With GGA-PBEsol, we obtain for a (11-20) film of FrLuSe2 (about 8 Å thick (on the ordered crystal's own axes), with Rb for the outermost Fr) an E_vac − E_CBM of 2.47 eV.

With GGA-PBEsol, we obtain for a (11-20)-cut slab of HgZn2S3 (~8 Å thick, indexed on the ordered crystal's axes) an E_vac − E_CBM of 4.28 eV.

With TASK, we obtain for a freestanding sheet of ordered Sn0.6Ge0.4S0.4Se1.6 (space group Cm) (2 layers thick) (remark: doubtful) an E_vac − E_CBM of 5.32 eV.

Calculations on the (11-20) surface of ScTlGeCl6 (space group P312) (6.7 Å thick layer) with r²SCAN yield an E_vac − E_CBM of 3.52 eV.

With GGA-PBEsol, we obtain for the (010) surface of ordered AlAs0.6Sb0.4 (space group Cm) (6.2 Å thick layer) an E_vac − E_CBM of 5.11 eV.

Calculations on the (100) surface of ordered AlP0.5As0.5 (space group Pca21) (13.6 Å thick layer) with DFT-LDA yield an E_vac − E_CBM of 4.39 eV.

Calculations on a freestanding sheet of MgPSe3 (space group R-3) (1-layer slab) with MVS yield an E_vac − E_CBM of 3.70 eV.

Experiment gives SiO2 (amorphous) an electron affinity of 0.9 eV (298 K). With r²SCAN, we obtain for the (100) surface of stishovite (SiO2) (space group P42/mnm) (8.4 Å film) an E_vac − E_CBM of 3.45 eV.